Compound  Symmetry  Theory  Result
CuScSnS$_3$  Pnma  r²SCAN  magnitude of e²qQ/h at the Sc site 5.94 MHz; highest Sc NQR frequency 1.24 MHz; electric field gradient V$_{zz}$ at Sn 0.90 ×10²¹ V/m²; Sn-site field-gradient asymmetry parameter 0.82
Ti$_3$Pt$_2$Ga$_3$  P$\bar{6}$2m  r²SCAN  magnitude of e²qQ/h at the Ga site 30.2 MHz; highest Ga NQR frequency 15.8 MHz